Simulation summary

At the HSE06-D3(BJ) level, the band of the bend of SeH bonded to Hf (mixed with the torsion of OH bonded to Si; one mode per cell) at the reacting site after the step O-HfCl3* + H2Se → O-HfCl2(SeH)* + HCl (earlier: HfCl4 binds at O-H and loses Cl as HCl) on OH-terminated α-cristobalite SiO2(101) with 4.9 single Si-OH groups per nm² (cell area 1.6 nm²) (remark: such values missed their lab check in r2SCAN+rVV10; the product may have lower forms; less sure, as it couples to atoms that were held) shows a harmonic frequency of 561 cm-1. According to RPBE, the silicon-carbon pair (Si_Ge–C_Ge) in diamond-cubic Ge (Fd-3m) (at the measured lattice, charge 0, C3v symmetry, local vibrational mode: the 3rd highest of 4, 2-fold degenerate) has a harmonic frequency calculated in the 64-atom host supercell with one k-point of 361 cm-1. At the rev-vdW-DF2 level, the band of the antisymmetric deformation of CH3 bonded to two Si (the lower in wavenumber of 2 such; one mode per cell) at the reacting site after the step SiMe3(NMe2) → SiMe3* + NMe2* on bare (0001) facet of β-phase Si3N4 (cell area 1.5 nm²) (remark: such values missed their lab check in r2SCAN+rVV10; the product may have lower forms) shows a harmonic frequency of 1287 cm-1. According to PBEsol, the band of the Si-H stretch of SiH bonded to Ge and two Si (one mode per cell) beside the reacting site before the step BH3(g) → BH2* + H* (at two bonded surface atoms (bare Ge and bare Ge)) on otherwise H-passivated (110) surface of Si (cell area 1.3 nm²) has a harmonic frequency of 2061 cm-1. According to PBEsol, the band of the antisymmetric stretch of H bonded to B and Ru (mixed with the symmetric stretch of H bonded to B and Ru; the lower in wavenumber of 2 such; one mode per cell) at the reacting site after the step BH3 → BH2* + H* on bare Ru(0001) surface (cell area 1.0 nm²) (remark: such values missed their lab check in r2SCAN+rVV10; the product may have lower forms) has a harmonic frequency of 898 cm-1. At the PBEsol level, the band of the Mo-O stretch of O bonded to Al and Mo (one mode per cell) at the reacting site after the step O-MoCl4* + H2O → O-MoCl3(OH)* + HCl (earlier: MoCl5 binds at O-H and loses Cl as HCl) on hydroxylated α-Al2O3(0001), with 15.3 bridging OH per nm² (1.4 nm² cell) (remark: such values missed their lab check in r2SCAN+rVV10; the product may have lower forms) shows a harmonic frequency of 880 cm-1. According to rev-vdW-DF2, the band of the symmetric C-H stretch of CH3 bonded to three Mo (one mode per cell) at the reacting site after the step GaMe3 → GaMe2* + Me* on bare Mo(110) (1.1 nm² cell) (remark: such values missed their lab check in r2SCAN+rVV10; the product may have lower forms) has a harmonic frequency of 2636 cm-1. At the PBEsol level, the band of the umbrella of CH3 bonded to C (2 modes per cell) at the reacting site after the step ZnEt2 → ZnEt* + Et* on bare Ir(111) surface (cell area 1.0 nm²) (remark: such values missed their lab check in r2SCAN+rVV10; the product may have lower forms) shows an intensity-weighted mean harmonic frequency of 1333 cm-1. According to r2SCAN, the oxygen-tin pair (O_i–Sn_Ga) in ZnGaInO4 (P2/m) (Ga and Zn ordered in rows, charge -1, Cs symmetry, further mode above the host's phonon bands: the only one calculated, largest on an O with 1 Ga, 1 Sn and 1 Zn as neighbours) (remark: the defect has a further local mode, which wasn't calculated) has a harmonic vibrational frequency of 822 cm-1. At the rev-vdW-DF2 level, the band of the Hf-Cl stretch of Cl bonded to Hf (2 modes per cell) at the reacting site after the step O-HfCl3* + H2O → O-HfCl2(OH)* + HCl (earlier: HfCl4 binds at O-H and loses Cl as HCl) on hydroxylated (-111) face of monoclinic-phase HfO2 with singly coordinated OH at 2.3 nm⁻² and bridging OH at 2.3 nm⁻² (cell area 1.3 nm²) (remark: such values missed their lab check in r2SCAN+rVV10; the product may have lower forms; less sure, as it couples to atoms that were held) shows an intensity-weighted mean harmonic frequency of 347 cm-1.